Calculated properties

## BeCd<sub>3</sub>Se<sub>4</sub> (P-43m, cubic), Tl replacing Cd (Tl<sub>Cd</sub>), 1 of 12 replaced
r2SCANh results
remark: doubtful: the moment doesn't fit the electron count, so bands are partly filled on this k-mesh
calculated largest energy gap near the Fermi level: 0.908 eV
calculated gap between the highest occupied and lowest unoccupied levels: 0.000 eV
net magnetic moment of the simulation cell (spin only): 0.749 Bohr magnetons
largest local magnetic moment (spin contribution): 0.154 Bohr magnetons

## Rb<sub>2</sub>PtTe<sub>2</sub> (C2/m, monoclinic), Fe replacing Pt (Fe<sub>Pt</sub>), 1 of 7 replaced
DD-PBE0 results
remark: doubtful: the run may have ended in a false, metastable or unconverged electronic or spin state
calculated largest energy gap near the Fermi level: 1.514 eV
calculated gap between the highest occupied and lowest unoccupied levels: 1.514 eV
net magnetic moment of the simulation cell (spin only): 4 Bohr magnetons
largest local magnetic moment (spin contribution): 3.407 Bohr magnetons

## Hf4SSeTe6 (Pm), neutral Hf vacancy (site 4 of 4), 24-atom cell
HSE06+D3(BJ) results
calculated largest energy gap near the Fermi level: 0.480 eV
calculated gap between the highest occupied and lowest unoccupied levels: 0.480 eV

## MgB<sub>4</sub> (Pnma, orthorhombic), Be replacing Mg (Be<sub>Mg</sub>), 1 of 8 replaced
r²SCAN results
calculated largest energy gap near the Fermi level: 0.299 eV
calculated gap between the highest occupied and lowest unoccupied levels: 0.299 eV

## Pb<sub>4</sub>SnSe<sub>2</sub>Te<sub>3</sub> (Imm2, orthorhombic)
TM results
calculated largest energy gap near the Fermi level: 0.413 eV
calculated gap between the highest occupied and lowest unoccupied levels: 0.413 eV

## cubic SrTiO<sub>3</sub> (Pm-3m, cubic)
PBE0 results
calculated largest energy gap near the Fermi level: 4.033 eV
calculated gap between the highest occupied and lowest unoccupied levels: 4.033 eV
experimental value: band gap 3.25 eV (perovskite, indirect)

## ordered Mg<sub>0.25</sub>Hg<sub>0.75</sub>Te (I-42m, tetragonal)
HISS results
calculated largest energy gap near the Fermi level: 1.105 eV
calculated gap between the highest occupied and lowest unoccupied levels: 1.105 eV

## NaCoNi<sub>2</sub>O<sub>6</sub> (C2/m, monoclinic)
r2SCAN50 results
calculated largest energy gap near the Fermi level: 6.554 eV
calculated gap between the highest occupied and lowest unoccupied levels: 6.554 eV